First-principles data

ZrCoBi [F-43m], Te on Bi's site, in the growth that favours it most / r²SCAN with HSE06 band edges (remark: further charges may be stable) / defect formation enthalpy with the Fermi energy at midgap -0.13 eV
B2 YbZn [Pm-3m], (110) surface, ending in YbZn over YbZn / DFT-r2SCAN / mean tensile surface stress (τ11 + τ22)/2 0.4 N/m
trigonal GeSb4Te7(0001), top layer Te, then Sb, Te and Ge, from the bulk band edges / DFT-HSE06 / IP 4.6 eV
Mg2Al4Si5O18 [Cccm], (111) surface, ending in half a plane of O over O / DFT-r2SCAN / surface energy 1.7 J/m2